Computed values

With PBEsol, we obtain for a 180° domain wall on the (110) plane of Pca2_1 Hf0.5Zr0.5O2 (a twin that exchanges a and b, by the operation (b,a,-c), cations ordered in planes that alternate along c) (remark: not checked against measurements) a wall energy of 484.4 mJ/m², a domain-wall migration barrier for a one-step shift of the whole wall, with O staying in its cation tetrahedron of 99.5 mJ/m² and a polarization step across the wall, oxygen staying in its cation tetrahedron of 108.8 μC cm⁻². With HSE06-D3//r²SCAN+rVV10, we obtain for Mo(NtBu)2(NMe2)2 adsorbed on hydroxylated α-Al2O3(0001), with 15.3 bridging OH per nm² (coverage 0.73 × 10¹⁴ cm⁻², molecular state) (remark: not checked against measurements) an electronic adsorption energy ΔE_ads, exothermic negative of -1.21 eV. Calculations on antipolar orthorhombic (Pbca) HfO2 with Ce on 18.8% of the cation sites (stress-free, one quasi-random Hf26Ce6O64 cell) with PBEsol (remark: not checked against measurements) yield an E − E_Pca2_1 of -3.4 meV per formula unit. Calculations on CH2CCH2* dissociation into CH2C* and CH2* on Cu(111) with rev-vdW-DF2 yield a d_TS(C–C) of the breaking bond of 2.27 Å, a TS imaginary mode frequency with a frozen slab (absolute value) of 173 cm^-1, a transition-state net Bader charge of the adsorbate of -0.76 e and a ZPE(TS) − ZPE(reactant state) of -0.10 eV.